Compound & Symmetry & System & Method & Remark & Result \\
\hline
zirconium disilicide & Cmcm & Oᵢ center, most favorable position, O surrounded by 1 Si and 1 Zr atoms, with respect to O in gaseous O₂ & DFT-r2SCAN & not checked against measurements & energy of solution ΔE_sol (ZPE not included) -1.46 eV; ZPE-corrected solution energy -1.42 eV \\
polar orthorhombic hafnia & Pca2₁ & (Hᵢ + Y(Hf)) complex, charge -1, spin 1/2, about C1 symmetry, nucleus: Y with 7 O at 2.19 to 2.36 Å and 1 H at 2.39 Å, part of the defect, 2.39 Å from the atom with the most spin & DD-PBE0 on HSE06 geometries & this charge is never the stable one; the electron may be partly the host's own; the isotropic part lacks core polarization & A_iso(⁸⁹Y) 4.79 MHz; A_dip(⁸⁹Y) (A∥ = A_iso + 2A_dip) 0.09 MHz \\
copper & Fm3̄m & Mn-Si complex formed by replacing two Cu atoms with one Mn and one Si, 108-site supercell, pair separation 3.59 Å, lattice-site separation 3.57 Å, 4 common host neighbors & DFT-r2SCAN & this method missed its lab check on indium's pairs in Cu and Ag & E_b (positive if bound) -0.006 eV \\
bare wurtzite ZnO(101̄0) & - & ordered monolayer of the carboxylic acid C7HF5O2 (R-COOH → RCOO* + H*, R = pentafluorophenyl, H* on a surface anion), 2.39 molecules/nm², 2 per cell & r2SCAN+rVV10 on rev-vdW-DF2 geometries & not checked against measurements & average reaction energy per adsorbate (uncoated surface and gas as reference, negative = favourable) -3.08 eV \\
alpha-germanium & - & (N(Ge) + In(Ge)) complex, at the experimental lattice parameters, charge state 0 & DFT-r2SCAN & such values missed their lab check; one k-point can split like atoms by about 0.3 eV & initial-state Ge 2p core-level binding-energy shift relative to the perfect crystal, averaged over 3 atoms 2.6 Å from the defect center 0.77 eV; initial-state Ge 2p core-level binding-energy shift relative to the perfect crystal, averaged over 3 atoms 3.3 Å from the defect center -0.39 eV; initial-state Ge 2p core-level binding-energy shift relative to the perfect crystal, averaged over 5 atoms 4.0 Å from the defect center 0.12 eV; initial-state Ge 2p core-level binding-energy shift relative to the perfect crystal, averaged over 2 atoms 4.3 Å from the defect center -0.14 eV; initial-state Ge 2p core-level binding-energy shift relative to the perfect crystal, averaged over 2 atoms 4.7 Å from the defect center 0.06 eV; Ge 2p binding energy shift relative to defect-free bulk in the initial-state approximation (single atom 4.8 Å from the defect centre) 0.06 eV \\
NiCl on nickel-terminated δ-Ni₂Si(100) (axes b < a < c) with a pre-existing chlorine coverage of 5.7 atoms per nm² & - & lateral cell area: 1.05 nm² & r2SCAN+rVV10//rev-vdW-DF2 & the same calculation in rev-vdW-DF2 missed its lab check on clean surfaces; an adsorbed state may be short-lived & ΔE_f (vs. Ni(s), HCl(g), H₂(g)) -1.11 eV; shift in adsorption energy vs. the clean surface (positive if weaker) 0.34 eV \\
reaction Si2H6* → 2 SiH3* on Ni/Si-terminated NiSi(111) precovered with 1.3 iPr-amd per nm² & - & 1.54 nm² cell, iPr-amd: N,N'-diisopropylacetamidinate & harmonic transition-state theory on RPBE//rev-vdW-DF2 & an adsorbed state may be short-lived; the reactant is unbound in this method, so this means little & log10 k_fwd (s⁻¹) at 200 °C -1.2; log10 k_fwd (s⁻¹) at 300 °C 0.8; log10 k_fwd (s⁻¹) at 400 °C 2.2 \\
cleavage of adsorbed (CH₃)₃CNH₂ to adsorbed (CH₃)₃CNH plus adsorbed H on Mo(110) precovered to 1.1 PhMe per nm² & - & lateral cell area: 1.75 nm² & RPBE//rev-vdW-DF2 & any barrier to entering the layer is left out & TS energy vs. gas-phase reactant 0.72 eV \\
N on O's site near the interface of amorphous Al2O3 on amorphous InGaZnO4 & - & 5.2 Å into the amorphous Al2O3 from interface 2, at a site bonded to 3 Al & DFT-HSE06 & one site in one model; a metastable level; includes a wider rearrangement of the stack; not converged with the cell's size; an unsure charge correction; this method missed its lab check & thermodynamic transition level ε(+3/+2) relative to the valence band maximum of amorphous InGaZnO₄ 1.80 eV; depth of the (+3/+2) defect level below the conduction band edge of amorphous InGaZnO₄ 0.82 eV; thermodynamic transition level ε(+3/+2) relative to the valence band maximum of amorphous Al₂O₃ 1.49 eV; depth of the (+3/+2) defect level below the conduction band edge of amorphous Al₂O₃ 3.95 eV \\
formation of AlI₂* and I* from AlI₃* on the Al/Ni-terminated NiAl(110) slab with CH₂CHCH₂ preadsorbed at a surface density of 3.2 nm⁻² & - & lateral cell area: 0.94 nm² & RPBE//rev-vdW-DF2 & the surface itself rearranges & TS energy vs. gas-phase reactant 0.76 eV \\
Mo(CO)₆* on N(CH₃)₂-precovered Si-terminated t-MoSi₂(112) (3.6 N(CH₃)₂ per nm²) & - & lateral cell area: 1.65 nm² & rev-vdW-DF2 & - & net adsorbate charge (Bader partitioning of the electron density) -0.05 e; change in surface work function after adsorption 0.04 eV; wavenumber of the stiffest harmonic adsorbate mode 2097 cm⁻¹ \\
silver & Fm3̄m & Ag-site V impurity at the edge dislocation (b = 1/2⟨110⟩), b = 1/2⟨110⟩, ξ ∥ ⟨112⟩, (111) glide plane, defect repeated periodically every 9.9 Å along the line & DFT-PBEsol & the same calculation in r2SCAN missed its lab check; only the best place tried, as it's hardly bound or is repelled & defect–dislocation interaction energy, with attraction counted as positive -0.02 eV \\
monoclinic ZrO2 & P21/c & Al on Zr's site next to Ta on Zr's site, charge 0 & DFT-r2SCAN & such values missed their lab check, which had only other elements & Zr 3d binding energy shift relative to defect-free bulk in the initial-state approximation (single atom 3.1 Å from the defect centre) 0.25 eV; Zr 3d binding energy shift relative to defect-free bulk in the initial-state approximation (single atom 4.3 Å from the defect centre) -0.12 eV \\
H/4H-SiC(0001) at a coverage of one H on every surface Si site & - & etch step (*C)2SiH2 + H(g) → (*C)SiH3 + *C• (H• breaking the Si-C back bond, from the Si side; once the site has reacted with 1 H2), 0.98 nm² slab model & HSE06-D3(BJ)//r2SCAN+rVV10 & this method missed its lab check on barriers; a lower path may exist; on the hexagonally stacked one of this polytype's two terraces; semilocal DFT tends to lower or remove radicals' barriers & reaction barrier measured from the adsorbed initial state 0.28 eV; E_TS (relative to separated reactants) 0.25 eV; reverse activation energy 0.40 eV \\
gas-phase dissociative electron attachment e⁻ + VCpF → VCp + F⁻ & - & - & CCSD(T)//ωB97X-D3(BJ) & not checked against measurements & thermodynamic threshold energy at 0 K 3.36 eV \\
wurtzite GaN & P63mc & Al on Ga's site next to interstitial N, charge +3, C3v symmetry, local vibrational mode: the 5th highest of 6, in a phonon gap & DFT-r2SCAN & its lab check passed, but had no case like this & wave number within the harmonic approximation 429 cm⁻¹; harmonic vibrational frequency with the defect's ¹⁴N replaced by ¹⁵N 428 cm⁻¹; harmonic wavenumber after ¹⁴N → ¹⁵N isotope substitution at an N site 2.18 Å from the defect Al atom 421 cm⁻¹ \\
the aqueous cleavage of the Si-O bond of Si(OSiH3)F2-OSiH3 (a cluster model of SiO2) by H3PO4 & - & 1 further explicit water, etchant at 1 mol/L, an alternative to the lowest path found, associative path & PBE0-D3(BJ)/SMD//B3LYP-D4 & this method missed its lab check & effective activation Gibbs energy at 25 °C (maximum rise above the lowest preceding minimum, reactants included) 65.0 kJ/mol \\
Si–O bond scission via acidic hydrolysis with H₃O⁺(aq) in the SiF₃–OB(OH)₂ cluster model of borosilicate glass & - & extra explicit waters: 3, etchant: 1 M, mechanism: associative & PBE0-D3(BJ)/SMD//B3LYP-D4 & this method missed its lab check; probably too high, as the hydronium must stay beside the bond & G_rel of the reactant complex (RC) at 25 °C, with the infinitely separated reactants set to zero 40.9 kJ/mol; G(TS2) − G(separated reactants) for H transfer at 25 °C 54.4 kJ/mol; Int3 adduct free energy vs. free reactants (25 °C) 48.7 kJ/mol \\
otherwise clean Si(001)-2×1 with one Ge atom at the nearest like top-layer site not bonded to the site & - & reaction SiH2Cl* → SiH2* + Cl* (decomposition of an adsorbed fragment; the group's Cl moves to a surface Si atom that is three or more bonds from its site, and its Si atom bonds to a surface Si atom that is two bonds from its site) at the two atoms of one dimer (Si-SiH2Cl and Si-Cl), lateral cell area of 2.36 nm² & HSE06-D3(BJ)//r2SCAN+rVV10 & r2SCAN+rVV10 missed its lab check on barriers; a state with two lone dangling bonds may have a lower, spin-polarized form; the reference surface relaxed to a lower form & activation energy E_a 0.57 eV; reverse activation energy 1.04 eV \\
bare Al(111) substrate & - & ordered monolayer of the phosphonic acid C12H27O3P (R-PO(OH)2 → RPO3H* + ½ H2, R = dodecyl), 4.15 molecules/nm², 2 per cell & r2SCAN+rVV10 on rev-vdW-DF2 geometries & not checked against measurements & bare-substrate work function 4.15 eV \\
cubic Y2O3 & Ia-3 & Hf on Y's site next to interstitial H, in its lowest form at each charge & DFT-r2SCAN & the pair may not be bound; not checked against measurements & relaxation volume in charge state +2 with the Fermi level at the valence band maximum -3.4 Å^3; relaxation volume in charge state +2 with the Fermi level at the conduction band minimum 5.3 Å^3; minimum dE_f/dε over defect orientations for biaxial tensile strain in the (001) plane, q = +2, E_F at the VBM 22 meV/%; largest (most positive) strain derivative of the formation energy among defect orientations, (001) biaxial tension, charge state +2, Fermi level at the valence band maximum 47 meV/%; dE_f/dε for uniaxial stress ∥ [110] (ε > 0 in tension, q = +2, E_F = E_VBM, min. over orientations) -8 meV/%; maximum strain derivative of the defect formation energy over orientations, uniaxial tension along [110], charge state +2, Fermi level at the VBM 36 meV/% \\
anatase titanium dioxide & - & (Mg(Ti) + F(O)) complex, charge 0, spin 1/2, about C2v symmetry, nucleus: Ti with 6 O at 1.84 to 2.07 Å, 2.07 Å from the atom with the most spin, mean of 2 alike & DFT-HSE06 & this charge is never the stable one & site-projected net spin of p character (PAW sphere) -0.003 electrons; d-orbital spin population in the atom's PAW sphere -0.022 electrons \\
ruthenium aluminide & Pm3̄m & random distribution of Ag on the Ru sublattice, 2.8 defects per 100 lattice sites, i.e. 6% of the Ru sublattice & DFT-PBEsol & - & closest Ag···Ag contact 2.97 angstrom; shortest Ag–Ru distance 2.89 angstrom; shortest Ag–Al distance 2.60 angstrom; closest Ru···Ru contact 2.91 angstrom; shortest Ru–Al distance 2.49 angstrom; closest Al···Al contact 2.79 angstrom \\
hydroxylated α-cristobalite SiO₂(101) (single silanols, 4.9 OH/nm²) & - & reaction O-SiH3* + MeNH2 → O-SiH2(NHMe)* + H2 (co-reactant's ligand exchange; following O-H* + SiH3(NiPr2) → O-SiH3* + HNiPr2; the grafted Si is bonded to one O of the surface), lateral cell size 1.63 nm² & r2SCAN+rVV10 & not checked against measurements & energy change on reactant adsorption (adsorbed minus separated) -0.91 eV; reaction energy from separated reactants to separated products -0.85 eV; reaction energy at the best site found, after byproduct desorption and relative to the separated reactants -0.98 eV; net energy change for adsorption plus surface reaction, starting from separated reactants and excluding product desorption -0.90 eV; desorption energy of the gaseous byproduct 0.05 eV \\
the gas-phase dissociation NbF5(NCMe) → NbF4(NCMe) + F & - & NCMe: acetonitrile & ωB97M-V//ωB97X-D3(BJ) & not checked against measurements & 0 K bond dissociation energy 5.24 eV \\
ordered Hf₀.₅Zr₀.₅O₂ & Pc & Pt(Hf) center, polar orthorhombic phase, Hf and Zr in alternate (001) planes, charge +1, spin 1/2, about C1 symmetry, nucleus: Zr with 7 O at 2.01 to 2.38 Å, 2.38 Å from the atom with the most spin & DD-PBE0 on HSE06 geometries & not checked against measurements & ⁹¹Zr quadrupole coupling constant C_Q -46.6 MHz \\
one hydrogen atom on free-standing monolayer hexagonal BN with a four-atom pore made by removing one B and its three neighbours & - & activated complex for permeation & RPBE-D3(0) on r2SCAN+rVV10 geometries & bonds of the sheet break open & total magnetic moment μ_tot (spin contribution) 1 μ_B \\
amorphous oxide with a metal composition of In:Ga:Zn = 3:2:1 & - & O atom (bonded to 2 In and 1 Ga; 3.77 Å from the defect) at interstitial H (charge +1; as a hydroxyl; nearest metals Ga at 2.5 Å, In at 2.7 Å, Zn at 2.8 Å, Ga at 3.1 Å and In at 3.1 Å) & LAK on r2SCAN geometries & such values missed their lab check; a learned potential made the glass; includes a lasting rearrangement of the glass & ¹⁷O NMR quadrupolar coupling parameter C_Q -3.49 MHz \\
trinickel silicide & Pm3̄m & Br at a vacancy trap on the Si sublattice, Br adjacent to 12 Ni & DFT-r2SCAN & rough, from a coarse k-mesh & V_rel 8.4 Å^3 \\
amorphous ternary oxide containing indium and gallium in a mole ratio of 3 to 1 & - & O atom (bonded to 2 In and 1 Ga; 3.22 Å from the defect) at interstitial H (charge +1; as a hydroxyl; nearest metals In at 2.4 Å, In at 2.6 Å, In at 2.6 Å, In at 2.8 Å and In at 2.9 Å) & DFT-r2SCAN & not checked against measurements; a learned potential made the glass; without the cell's charged background, about 0.2 eV higher per unit of positive charge; with the core hole its sign may differ & ΔE_B(O 1s, initial state) with respect to the pristine-film O average 0.17 eV; O 1s binding energy shift without final-state effects, relative to the same atom in the absence of the defect 0.09 eV \\
Hf at the Ru(0001)/TiN(111) coincidence interface with Ti-terminated TiN & - & 1 solute per 1.01 nm², 16:13 surface unit cell match, twist angle 13.9°, TiN strain 0.3% and 0.3% & DFT-PBEsol & not checked against measurements; an idealized interface, with no sites tried inside the TiN & E_seg at the most favorable segregation site, relative to a substitutional site in bulk Ru (negative if bound) -0.29 eV \\
amorphous In-Zn oxide (In:Zn = 1:5) & - & O atom (of a hydroxyl; neighbours Zn at 2.02 Å (which has 4 O), Zn at 2.04 Å (4 O), Zn at 2.20 Å (5 O); H at 0.972 Å; 0.97 Å from the defect) at interstitial H (charge +1; as a hydroxyl; nearest metals Zn at 2.4 Å, Zn at 2.4 Å, Zn at 2.6 Å, Zn at 2.7 Å and Zn at 2.7 Å), 1 eV broadening, energy scale calibrated to ZnO's measured peak & r2SCAN with half a core hole & not checked against measurements; a learned potential made the glass & O K-edge peak absorption cross section (single peak) 1.53 Mb \\